Calculated properties

AgAlS2 (space group P3m1), Na substituting for Ag, 1 in 9 | HISS | calculated widest DOS gap near the Fermi level E_F 3.476 eV | calculated electronic gap between occupied and empty levels 3.476 eV [measured: undoped AgAlS2 (chalcopyrite, I-42d): band gap 3.13 eV]
LaAgOSe (space group P4/nmm), neutral Ag vacancy, 32-atom cell | GGA-PBEsol | calculated widest DOS gap near the Fermi level E_F 1.399 eV | calculated electronic gap between occupied and empty levels 0.000 eV